| crystal | system | method | remark | result |
|---|---|---|---|---|
| polar orthorhombic (Pca21) ZrO2 with La on 6.25% of the cation sites and compensating vacancies on 1.56% of the O sites | (111) film at +1% biaxial strain, one quasi-random Zr30La2O63 cell | DFT (LDA) | not checked against measurements | mean static k value at fixed strain 27.3; κ along the surface normal of the film (static, fixed strain) 27.2; ε∞ (mean) 5.45; long-axis (a) static dielectric constant, strain-clamped 22.8; b-axis static k value at fixed strain 28.5; κ along the polar axis c (static, fixed strain) 30.5 |
| reaction NbI5(g) + 2 SiCl4(g) + 13/2 H2(g) → NbSi2(s) + 8 HCl(g) + 5 HI(g) | - | optB88-vdW//rev-vdW-DF2 | this method missed its lab check, putting depositions too far uphill | reaction energy (electronic) 8.51 eV; reaction free energy at 200 °C with each gas at 1 bar 5.69 eV; reaction free energy at 300 °C with each gas at 1 bar 5.12 eV; reaction free energy at 400 °C with each gas at 1 bar 4.57 eV |
| amorphous oxide of In and Ga in the atomic ratio 3:1 | In atom (bonded to 5 O; to 6 O without the defect; 2.52 Å from the defect) at an O vacancy holding one H (charge +1; as H on metal; the missing O was bonded to 3 In and 1 Ga; nearest metals Ga at 1.7 Å, In at 2.2 Å, In at 2.5 Å, Ga at 3.3 Å and In at 3.4 Å) | HSE06 on r2SCAN geometries | such values missed their lab check, which had only other elements; a learned potential made the glass | ¹¹⁵In C_Q 137 MHz |
| a-In–Ga–Zn–O with cation ratio In:Ga:Zn = 5:1:6 | O atom (bonded to 2 In and 1 Ga; 3.99 Å from the defect) at an O vacancy holding two H (charge 0; as two H on metals; the missing O was bonded to 1 In and 3 Zn; nearest metals Zn at 1.9 Å, Zn at 1.9 Å, In at 2.1 Å, Zn at 2.2 Å and In at 3.6 Å) | DFT-r2SCAN | not checked against measurements; a learned potential made the glass; with the core hole its sign may differ | initial-state O 1s binding energy relative to the average for oxygen in the defect-free film 0.06 eV; defect-induced initial-state shift in the O 1s binding energy of the same atom 0.11 eV |
| CH₂CHCHCHO + O → CH₂CHCHCO + OH reaction with all species adsorbed on Rh(211) | - | rev-vdW-DF2 | not checked against measurements | reaction energy with each species adsorbed separately 0.02 eV |
| oxygen vacancy with incorporated nitrogen near the interface between amorphous Al₂O₃ and the amorphous InGa₃Zn₂O₈ beneath it | 5.2 Å into the amorphous Al2O3 from interface 1 | DFT-r2SCAN | one site in one model; not checked against measurements | energy required to remove the N atom to a free neutral atom at fixed defect charge +1 4.26 eV; energy required to remove the N atom to a free neutral atom at fixed defect charge 0 6.33 eV |
| bare Ru(0001) surface | HfCl4 adsorbed on a full inhibitor layer of N,N-dimethylaniline (bound by PhNMe2 → C8H10N* + ½ H2; 1.9 per nm²), 1.57 nm² cell | transition-state theory on r2SCAN+rVV10 | not checked against measurements; with estimated vibrations | Arrhenius activation energy Ea,des for desorption of the intact molecule, T = 250 °C 0.58 eV; log10 of the attempt frequency for molecular desorption in s⁻¹ at 250 °C 16.5; log10 of the molecular desorption rate constant in s⁻¹ at 150 °C 9.5; log10 of the molecular desorption rate constant in s⁻¹ at 250 °C 10.9; log10 of the molecular desorption rate constant in s⁻¹ at 350 °C 11.7 |
| B + Nb system (two neutral atoms in free space) | lowest electronic state found, spin-unrestricted | scalar-relativistic ωB97M-V | unlike r2SCAN's | net number of unpaired electrons at 1.5 Å 0.00; net number of unpaired electrons at 1.6 Å 0.00 |